Simulation summary

polar orthorhombic Hf0.5Zr0.5O2 (space group 29) with cation-site Zn at 3.12% and compensating O vacancies on 1.56% of the O sublattice, Zr16Hf15ZnO63 SQS (one configuration), (111) film, in-plane strain 0% biaxial, single domain, long axis labelled 1, polarization axis labelled 3 with its sense taken from the fluorite parent | r2SCAN+rVV10 (remark: not checked against measurements) | piezoelectric stress coefficient e33 -1.41 C/m2 | piezoelectric stress coefficient e31 -1.58 C/m2 | piezoelectric stress coefficient e32 -1.67 C/m2 | piezoelectric stress coefficient e15 -0.22 C/m2 | piezoelectric stress coefficient e24 0.64 C/m2
wurtzite AlN co-doped with Zn (25% of cation sites) and Ti (25% of cation sites), 0 GPa, Al24Zn12Ti12N48 quasirandom supercell, single configuration, one polar domain | r2SCAN+rVV10 (remark: not checked against measurements) | piezoelectric stress coefficient e33 1.59 C/m2 | piezoelectric stress coefficient e31 -0.48 C/m2 | piezoelectric stress coefficient e15 -0.21 C/m2 | e31,f -1.24 C/m2
Hf0.5Zr0.5O2:Sn (polar orthorhombic, Pca2_1) with Sn on 6.25% of cation sites and 3.12% of O sites vacant, the vacancies uncompensated, zero external stress, one Hf15Zr15Sn2O62 SQS supercell, one domain, index 1 for the long axis and 3 for the polar axis, pointing along P relative to fluorite | DFT-LDA (remark: not checked against measurements) | piezoelectric stress coefficient e33 -1.45 C/m2 | piezoelectric stress coefficient e31 -1.35 C/m2 | piezoelectric stress coefficient e32 -1.70 C/m2 | piezoelectric stress coefficient e15 -0.22 C/m2 | piezoelectric stress coefficient e24 0.68 C/m2
Y-substituted wurtzite AlN (41.7% cation-site substitution), 0 GPa, Al28Y20N48 quasirandom supercell, single configuration, one polar domain | DFT-LDA (remark: not checked against measurements) | piezoelectric stress coefficient e33 2.50 C/m2 | piezoelectric stress coefficient e31 -0.83 C/m2 | piezoelectric stress coefficient e15 -0.42 C/m2 | e31,f -2.53 C/m2